With r2SCAN+rVV10, we obtain for the reaction As-As + HF → As-F + H-As of one molecule with one As-As bond in As2Se3 in non-crystalline form (selected As–As bond, r = 2.55 Å, low TS energy, attacked As bound to 2 Se and 1 As, leaving As bound to 2 Se and 1 As at 101° and 103° to the bond) (remark: a learned potential made the glass) a computed gamma-point energy gap of the simulation cell before exposure to the molecule of 1.32 eV, a computed zone-center band gap of the supercell with the intact molecule next to the reaction site of 1.25 eV and a computed cell bandgap at the Γ point after the reaction of 1.22 eV.